First-principles data

Compound & Space group & Case & Functional & Result \\
\hline
In3Pd2 & P-3m1, no. 164 & In-site Ti (11-fold site), 5.56% Ti & r2SCAN & lattice constant a 4.553 Å; c lattice constant 5.528 Å; average nearest-neighbor distance at the 11-coordinate dopant site 2.947 Å; change in average atomic volume -0.608 % \\
ordered In0.875Al0.125Sb & P1, no. 1 & In-site Pb (site 7 of 7), 1 in 14 & r2SCAN & lattice constant a 4.658 Å; b-axis lattice constant 10.29 Å; c lattice constant 12.21 Å; average nearest-neighbor distance at the 4-coordinate dopant site 2.975 Å; change in average atomic volume 1.618 % \\
Ga2Al3N5 & C2/m & O substituting for N (site 2 of 3), 1 in 20 & r2SCAN & lattice constant a 9.250 Å; b-axis lattice constant 4.129 Å; c lattice constant 6.530 Å; average nearest-neighbor distance at the 6-coordinate dopant site 2.140 Å; change in average atomic volume 1.451 % \\
Zr5Te4 & I4/m, no. 87 & Zr-site Ta (12-fold site), 6.67% Ta & r2SCAN & lattice constant a 10.80 Å; c lattice constant 3.885 Å; average nearest-neighbor distance at the 12-coordinate dopant site 3.101 Å; change in average atomic volume -1.004 % \\